r2SCAN + spin-orbit coupling run on marcasite cobalt disulphide finished: MAE per unit volume = 0.0093 MJ/m³, magnetic anisotropy energy (MAE) = 0.0025 meV per magnetic atom
r2SCAN + spin-orbit coupling run on LaFeRu (space group Imma) finished: MAE per unit volume = 0.027 MJ/m³, magnetic anisotropy energy (MAE) = 0.0094 meV per magnetic atom
r2SCAN + spin-orbit coupling run on OsCl4 (space group Cmmm) finished: MAE per unit volume = 1.07 MJ/m³, magnetic anisotropy energy (MAE) = 0.78 meV per magnetic atom
r2SCAN + spin-orbit coupling run on Sc2Hf3Fe2 (space group C2/m) finished: MAE per unit volume = 0.76 MJ/m³, magnetic anisotropy energy (MAE) = 0.32 meV per magnetic atom
r2SCAN + spin-orbit coupling run on Co2FeSi (space group P4/mmm) finished: MAE per unit volume = 0.40 MJ/m³, magnetic anisotropy energy (MAE) = 0.036 meV per magnetic atom, μ₀H_a = 0.64 T, magnetic hardness parameter κ = 0.46, BH_max limit = 462 kJ/m³
r2SCAN + spin-orbit coupling run on Fe5Co (space group Cmmm) finished: MAE per unit volume = 0.25 MJ/m³, magnetic anisotropy energy (MAE) = 0.018 meV per magnetic atom, μ₀H_a = 0.25 T, magnetic hardness parameter κ = 0.22, BH_max limit = 453 kJ/m³
r2SCAN + spin-orbit coupling run on V3Te4 (space group C2/m) finished: MAE per unit volume = 1.06 MJ/m³, magnetic anisotropy energy (MAE) = 0.38 meV per magnetic atom, μ₀H_a = 5.6 T, magnetic hardness parameter κ = 2.43, BH_max limit = 45 kJ/m³
r2SCAN + spin-orbit coupling run on RbCmSe4 (space group P4/nbm) finished: MAE per unit volume = -0.56 MJ/m³, magnetic anisotropy energy (MAE) = -0.60 meV per magnetic atom
r2SCAN + spin-orbit coupling run on CoPd4Pt (space group C2/m) finished: MAE per unit volume = 0.0010 MJ/m³, magnetic anisotropy energy (MAE) = 0.0005 meV per magnetic atom
r2SCAN + spin-orbit coupling run on YCoAl2 (space group Cmmm) finished: MAE per unit volume = 0.19 MJ/m³, magnetic anisotropy energy (MAE) = 0.085 meV per magnetic atom
r2SCAN + spin-orbit coupling run on Ni4PdCu (space group C2/m) finished: MAE per unit volume = 0.67 MJ/m³, magnetic anisotropy energy (MAE) = 0.072 meV per magnetic atom, μ₀H_a = 3.2 T, magnetic hardness parameter κ = 1.74, BH_max limit = 55 kJ/m³
r2SCAN + spin-orbit coupling run on Zr2CoRu (space group P4/mmm) finished: MAE per unit volume = 0.023 MJ/m³, magnetic anisotropy energy (MAE) = 0.0098 meV per magnetic atom
r2SCAN + spin-orbit coupling run on ScNiRh4Ga2 (space group P4/mmm) finished: MAE per unit volume = 0.24 MJ/m³, magnetic anisotropy energy (MAE) = 0.17 meV per magnetic atom
r2SCAN + spin-orbit coupling run on V3Mn2 (space group P4/mmm) finished: MAE per unit volume = -0.094 MJ/m³, magnetic anisotropy energy (MAE) = -0.0084 meV per magnetic atom
r2SCAN + spin-orbit coupling run on FeRhAl2 (space group P4/mmm) finished: MAE per unit volume = 0.022 MJ/m³, magnetic anisotropy energy (MAE) = 0.0072 meV per magnetic atom
r2SCAN + spin-orbit coupling run on NiRh2Ir2 (space group Immm) finished: MAE per unit volume = 0.14 MJ/m³, magnetic anisotropy energy (MAE) = 0.058 meV per magnetic atom, magnetization due to electron spin = 0.10 T